{"formula": "tetragonal cobalt(II) sulfide (CoS)", "sg": "P42/mmc, no. 131", "xc": "r²SCAN", "E_form [eV per atom]": -0.21, "observed": "CoS (α): formation enthalpy -80.75 kJ/mol (298 K, precipitated sulfide, precipitation)"}
{"formula": "monoclinic K2Tl2Al3F13", "sg": "P2/m, no. 10", "xc": "r2SCAN+rVV10", "E_form [eV per atom]": -3.37}
{"formula": "tetragonal TiV", "sg": "P4/nmm, no. 129", "xc": "PBE", "E_form [eV per atom]": 0.04}
{"formula": "orthorhombic strontium niobium oxynitride (SrNbO2N)", "sg": "Pmc21, no. 26", "xc": "r2SCANh", "E_form [eV per atom]": -2.57}
{"formula": "cubic LiBeN", "sg": "P213, no. 198", "xc": "PBE", "E_form [eV per atom]": -0.82}
{"formula": "monoclinic LiMgInPb3", "sg": "C2, no. 5", "xc": "r²SCAN", "E_form [eV per atom]": -0.10}
{"formula": "rhombohedral ScMgNiSb2", "sg": "R3m, no. 160", "xc": "r²SCAN", "E_form [eV per atom]": -0.67}
{"formula": "rhombohedral LiFe2MoO6", "sg": "R3, no. 146", "xc": "r²SCAN", "E_form [eV per atom]": -1.88}
{"formula": "Fe2MoO5(OH)", "sg": "P1", "xc": "r2SCAN+U", "E_form [eV per atom]": -1.63}
{"formula": "monoclinic Li2InGaTe4", "sg": "Pm, no. 6", "xc": "HSEsol", "E_form [eV per atom]": -0.72}
{"formula": "tetragonal zirconium nitride chloride (ZrNCl)", "sg": "P4/nmm, no. 129", "xc": "r2SCAN+rVV10", "E_form [eV per atom]": -1.99}
{"formula": "monoclinic CuFeInO4", "sg": "Cm, no. 8", "xc": "r2SCAN+U", "E_form [eV per atom]": -1.45}